First-principles data

| Compound | Space group | Case | Functional | Work function Φ [eV] |
|---|---|---|---|---|
| orthorhombic AuGa | Pnma | (100) surface plane | DFT-LDA | 4.74 |
| Ce3OsSi | Fmmm | (113) surface | r2SCAN meta-GGA | 2.83 |
| covellite CuS | - | (10-10) surface plane | r2SCAN meta-GGA | 5.19 |
| tetragonal MgPd4Au4 | I4/mmm | (211) surface plane | r2SCAN meta-GGA | 4.74 |
| tetragonal Mo3B2 | P4/mbm | (111) surface plane | r2SCAN meta-GGA | 4.78 |
| tetragonal Nb4CoSi | P4/mcc | (100) surface plane, spin polarization neglected | r2SCAN meta-GGA | 4.31 |
| tetragonal Co2GaAl | P4/mmm | (110) surface plane | r2SCAN meta-GGA | 4.92 |
| orthorhombic Th3GeSi | Cmmm | (221) surface plane | r2SCAN meta-GGA | 3.30 |